Calculated properties

Calculations on intermetallic FeCoNi6 (Pmm2, orthorhombic) with MACE-MPA-0 (machine-learned potential) yield a formation energy of -0.04 eV per atom.
Calculations on intermetallic Ca2CoZn2 (Immm, orthorhombic) with PBEsol yield a formation energy of -0.07 eV per atom.
With SevenNet-0 (machine-learned potential), we obtain for SrFeHgGa2 (P4/mmm) (remark: not the ground state) a formation energy of -0.23 eV per atom.
With PET-MAD-S 1.6 (machine-learned potential), we obtain for KClF6 (R-3m, rhombohedral) a formation energy of -1.27 eV per atom.